Q: What does r2SCAN+rVV10 give for a surface O atom (bonded to 3 Ti, and to Ga of the adsorbate; level with the adsorbate-free surface's top heavy atom) beside intact adsorbed GaEt3 on TiN(111) slab capped by a complete O plane in place of the next N plane, with one O–H bond per three capping O atoms (1.08 nm⁻² coverage) (remark: an idealized termination)?
A: The min. O-Ti bond distance is 2.04 Å, the maximum O–Ti bond length is 2.05 Å and the O–Ga bond length to the adsorbate is 2.15 Å.

Q: What does PBE0-D3(BJ)//ωB97X-D3(BJ) give for the CH3CF2CH2 + H⁺ + 2e⁻ channel in the electron ionization of gas-phase CH3CF2CH3 (parent molecule: 2,2-difluoropropane)?
A: The 0 K thermochemical limit for the reaction is 17.93 eV.

Q: What does harmonic transition-state theory on RPBE//rev-vdW-DF2 give for the surface reaction CH2C(a) → CHC(a) + H(a) on the Si termination of HfSi(210) (unit cell axes b < c < a)?
A: The log10 of the forward rate coefficient in s⁻¹ at 200 °C is 1.6, the log10 of the forward rate coefficient in s⁻¹ at 300 °C is 3.5, the log10 of the forward rate coefficient in s⁻¹ at 400 °C is 4.9 and the log10 of the site-normalized backward rate constant in s⁻¹ at unit coverages, 300 °C is 9.1.

Task: estimate the transition-state theory on rev-vdW-DF2//r2SCAN+rVV10 result for dimethylbis(methylcyclopentadienyl)hafnium adsorbed on a full inhibitor layer of bis(dimethylamino)dimethylsilane (bound by SiMe2(NMe2)2 + H* → SiC4H12N* + C2H7N; 2.1 per nm²), less one molecule per cell, on amorphous SiO2 with 4.1 OH per nm² (1.45 nm² cell) (remark: not checked against measurements; one patch of a glass that a learned potential made; the reference layer relaxed to a lower form; the slab has a lower form; with estimated vibrations).
Answer: molecular desorption activation energy from the local Arrhenius slope at 250 °C 0.69 eV, log10 of the molecular desorption rate constant in s⁻¹ at 150 °C 10.2, log10 of the molecular desorption rate constant in s⁻¹ at 250 °C 11.8 and log10 of the molecular desorption rate constant in s⁻¹ at 350 °C 12.8

Q: What does r2SCAN + harmonic transition-state theory give for regular O atom near the a-HfO2/a-InGa3Zn2O8 interface (4.0 Å into the amorphous InGa3Zn2O8 from interface 2, total charge +1, reaction: O-H → H on another O, sought towards the channel's middle) (remark: one path at one site in one model; may include a change elsewhere in the stack; the products have a lower arrangement; only H's modes are counted, with one too many at the saddle; no tunnelling; not checked against measurements)?
A: The H/D KIE for the reverse step at 125 °C is 1.4 and the H/D KIE for the reverse step at 400 °C is 1.2.

Q: What does transition-state theory on CCSD(T)//PBE0-D3(BJ) give for the gas-phase reaction SEt2 → SHEt + C2H4 (remark: not checked against measurements)?
A: The decadic logarithm of k∞ in s⁻¹ at a temperature of 200 °C is -16.6, the decadic logarithm of k∞ in s⁻¹ at a temperature of 300 °C is -11.3 and the decadic logarithm of k∞ in s⁻¹ at a temperature of 400 °C is -7.5.

Q: What does r2SCAN-D4//ωB97X-D3(BJ) give for gaseous Ru(O)H2 (name: dihydridooxoruthenium) (remark: not checked against measurements)?
A: The vertical ionization energy is 9.34 eV, the adiabatic IP (cation undergoes rearrangement) is 8.30 eV, the electron affinity at the fixed neutral geometry is 1.11 eV, the AEA is 1.51 eV and the anion vertical electron detachment energy (VEDE) is 1.91 eV.

Task: estimate the rev-vdW-DF2//r2SCAN+rVV10 result for the etch step (*N)2(*NH)SiF + HF(g) + NH3(g) → (*N)(*NH)SiF2 + *NH + NH3(g) (HF breaking the Si-N back bond (to *N), with NH3 as the proton's relay) on OH/NH-terminated β-Si3N4(0001) (6.0 OH/nm², 6.0 NH/nm²) (cell area 1.50 nm²) (remark: r2SCAN+rVV10 missed its lab check on barriers; a better way to the gas may need less; the surface is metastable, as it has a lower form).
Answer: overall energy barrier (largest increase from any state to a subsequent one, including desorption) 1.42 eV

Q: What does DFT-r2SCAN give for (Ca, Ti)-codoped w-GaN with Ca on 16.7% and Ti on 16.7% of cation sites ((0001) thin film under -2% biaxial strain, one quasirandom Ga32Ca8Ti8N48 supercell, monodomain state) (remark: the same calculation in r2SCAN+rVV10 missed its lab check)?
A: The piezoelectric charge constant d33,f of a clamped film, perpendicular to the film plane is 2.41 pm/V.

Task: estimate the RPBE at r2SCAN's lattice result for Ge_Al-H_i in α-Al2O3 (charge 0, C3 symmetry, local vibrational mode: the highest of 2, mainly a stretch of Ge-H).
Answer: vibrational frequency in the harmonic approximation 2283 cm-1

Task: estimate the r2SCAN-D4/SMD//B3LYP-D4 result for Hf–O bond cleavage in Hf(OH)2F-OHf(OH)3 (a cluster model of HfO2) by H3PO4 in aqueous solution (extra explicit waters: 3, etchant: 1 M, path: new group binds to the metal first) (remark: this method missed its lab check; the metal has fewer neighbors than in many solids, so may react far more easily than its film; the metal may hold too few waters; ωB97M-V's barriers on metals are below measured ones; forms with a further bridge, which can be much lower, were left out).
Answer: Gibbs free energy barrier at 25 °C (largest rise from the reactants or any preceding minimum) 71.3 kJ mol⁻¹ and log₁₀(k_TST/s⁻¹) per bond (25 °C, [etchant] = 1 M) 0.3

Q: What does PBEsol ΔSCF on r2SCAN+rVV10 geometries give for a C atom (bonded to 3 H and Si; one of 3 alike) of intact adsorbed SiMe3(NMe2) on Si(100)-(2×1):F with F–Si–Si–F dimers (0.85 nm⁻² coverage) (remark: not checked against measurements)?
A: The C 1s core-level shift relative to C bonded to 3 H and one Si in gas-phase SiMe3(NMe2) is 0.57 eV.

Q: What does HSE06-D3(BJ)//r2SCAN+rVV10 give for the ligand transfer F* + Sn(acac)2 → acac* + SnF(acac), which hands acac to a top Hf atom (originally bonded to 5 F and 3 O) on F-terminated m-HfO2(-111) (18.3 F nm⁻²) (1.31 nm² supercell) (remark: r2SCAN+rVV10 missed its lab check on barriers; a lower path may exist; crowded by its periodic images; the starting site has a lower form; the surface is metastable, as it has a lower form)?
A: The activation energy from the adsorbed state is 0.33 eV, the transition-state energy relative to the separated reactants is -0.70 eV and the E_a,rev (from the adsorbed products) is 1.59 eV.

Task: estimate the PBEsol on r2SCAN geometries result for vacancy-mediated Co diffusion in Ru (No. 194) (substituting for Ru, as a complex with a vacant Ru site).
Answer: transition-state cobalt magnetic moment 0.0 μB

Q: What does optB88-vdW//rev-vdW-DF2 give for the reaction CH* → C* + H* on Mo/N-terminated β-Mo2N(001) (remark: not checked against measurements)?
A: The energy of reaction with all species adsorbed separately is -0.16 eV.

Task: estimate the scalar-relativistic r2SCAN result for an isolated system of one neutral vanadium atom and one neutral lanthanum atom (head-on approach along the lowest potential curve found, at the stated c.m. energy) (remark: not checked against measurements; r2SCAN's free V atom has a configuration that isn't the lowest in CCSD(T); r2SCAN's free La atom has a configuration that isn't the lowest in CCSD(T)).
Answer: minimum interatomic separation R_min in a collision at 1 eV 1.780 Å, minimum interatomic separation R_min in a collision at 3 eV 1.699 Å, minimum interatomic separation R_min in a collision at 10 eV 1.545 Å, minimum interatomic separation R_min in a collision at 30 eV 1.347 Å and minimum interatomic separation R_min in a collision at 100 eV 1.087 Å

Task: estimate the RPBE//rev-vdW-DF2 result for the reaction CHCHCHCHCH* → CHCHCH* + C2H2* on Si-terminated CoSi2(111) (remark: not checked against measurements).
Answer: energy of reaction with all species adsorbed separately -0.15 eV

Task: estimate the ωB97M-V//ωB97X-D3(BJ) result for the gas-phase dissociative ionization e⁻ + Ir(OMe)3 → Ir(OMe)2⁺ + OCH3 + 2 e⁻ (remark: not checked against measurements).
Answer: 0 K thermochemical limit for the reaction 10.14 eV

Task: estimate the ωB97M-V/SMD//B3LYP-D4 result for the aqueous cleavage of the Si-H bond of Si(GeH3)2F-H (a cluster model of SiGe) by F⁻ (3 further explicit waters, etchant at 1 mol/L, associative path) (remark: this method missed its lab check).
Answer: gas-phase electronic contribution to the activation free energy at 25 °C -22.7 kJ mol⁻¹, continuum solvation term of the activation Gibbs energy ΔG‡ at 25 °C 65.5 kJ mol⁻¹, zero-point component ΔE_ZPE of the Gibbs activation energy at 25 °C -1.7 kJ mol⁻¹, thermal enthalpy term in the activation free energy at 25 °C -2.1 kJ mol⁻¹ and activation entropy term −TΔS‡ at 25 °C 58.5 kJ mol⁻¹

Q: What does transition-state theory with Eckart tunneling on CCSD(T)//ωB97X-D3(BJ) give for the gas-phase reaction between HfCl4 and CH3 yielding HfCl3 and CH3Cl by abstraction (remark: not checked against measurements; strong spin-orbit coupling is left out; its basis overbinds saddles with such heavy atoms, so the barrier is probably too low)?
A: The log10 of the bimolecular rate constant in cm³/(molecule·s) at 100 °C (high-pressure limit) is -30.7, the log10 of the bimolecular rate constant in cm³/(molecule·s) at 200 °C (high-pressure limit) is -26.7, the log10 of the bimolecular rate constant in cm³/(molecule·s) at 300 °C (high-pressure limit) is -24.1 and the log10 of the bimolecular rate constant in cm³/(molecule·s) at 400 °C (high-pressure limit) is -22.4.

Q: What does ωB97X-D3(BJ) give for gaseous InCl2(NHtBu) (name: (tert-butylamido)dichloroindium)?
A: The Hirshfeld charge on In is 0.64 e, the Hirshfeld charge on each Cl atom is -0.25 e and the Hirshfeld charge on the tert-butylamido ligand is -0.12 e.

Q: What does rev-vdW-DF2 give for cyclo[C(CH2CH3)(SiH)CHCHCHCH] adsorbed on Si-terminated IrSi(011) (axes b < a < c)?
A: The nearest surface Ir distance from adsorbate Si is 2.35 Å, the nearest surface Si distance from adsorbate C is 1.93 Å, the nearest surface Ir distance from adsorbate C is 2.45 Å, the longest C–C bond in the adsorbed species is 1.59 Å, the length of the C–Si bond in the adsorbed state is 1.95 Å and the length of the Si–H bond in the adsorbed state is 1.52 Å.

Q: What does r2SCAN-D4//ωB97X-D3(BJ) give for the dissociative attachment process e + InF(OH)2 → F⁻ + In(OH)2 in the gas phase (remark: not checked against measurements)?
A: The 0 K thermochemical limit for the reaction is 1.20 eV.

Q: What does DFT-r2SCAN give for interstitial H near the interface of Si0.75Ge0.25 on Si(001) with the Si0.75Ge0.25 coherently strained (depth 1.3 Å in Si0.75Ge0.25 (interface 1), 2-fold Si coordination for q = +1, 1-fold for q = -1) (remark: one site in one model; its depth differs with its charge; the same calculation in HSE06 missed its lab check)?
A: The defect transition level (+1/-1) above E_V of Si0.75Ge0.25 is 0.30 eV.